First-principles data

* KMo3Te3(12-30) (P63/m): r²SCAN+rVV10 γ_surf 0.33 J/m^2
* P4S4 (tetraphosphorus tetrasulfide) (P21/c), (10-4) slab: r²SCAN+rVV10 γ_surf 0.18 J/m^2
* Rb2O2 (dirubidium peroxide) (Immm), (031) slab: r2SCAN meta-GGA γ_surf 0.26 J/m^2
* byströmite (magnesium antimonate), (100) slab: r2SCAN meta-GGA γ_surf 1.47 J/m^2
* PdTe (palladium monotelluride) (P42/m), (100) slab: r2SCAN meta-GGA (remark: perhaps lowered by a distortion) γ_surf 0.68 J/m^2
* hexagonal Laves phase zirconium dialuminide(11-20): r2SCAN meta-GGA γ_surf 1.72 J/m^2
* VIr2(116) (I41/amd): r2SCAN meta-GGA γ_surf 2.62 J/m^2
* Zr3Ge2(111) (P4/mbm): r²SCAN+rVV10 γ_surf 2.11 J/m^2